Compound & Space group & Method & Result \\
\hline
CrMnFeGa & F$\bar{4}$3m & DFT-r2SCAN & reflectance at 450 nm 49 %; reflectance at 550 nm 48 %; reflectance at 633 nm 45 %; reflectance at 650 nm 44 % \\
Ti2FeCoIr2In2 & P-4m2 & DFT-r2SCAN & D(E$_F$) 0.45 per eV per atom \\
TaTe$_3$ & Cmcm & r²SCAN+rVV10 & computed band-gap energy (incl. SOC) 0.00 eV \\
La$_5$RuAg$_4$ & P4/mmm & DFT-r2SCAN & volume per atom 26.6 Å^3/atom \\